Computed values

At the HSE06 hybrid DFT level, Cd4MnS5 [Cm] shows a calculated widest gap near the Fermi level of 1.796 eV, a calculated gap between filled and empty levels of 1.796 eV and a largest spin moment on one atom of 4.492 μB.
At the HSE06@PBE level, the neutral S vacancy (V_S) (site 6 of 7) in Mg8S7Se [P3m1, No. 156] (48-atom simulation cell) shows a calculated widest gap near the Fermi level of 2.685 eV and a calculated gap between filled and empty levels of 2.685 eV.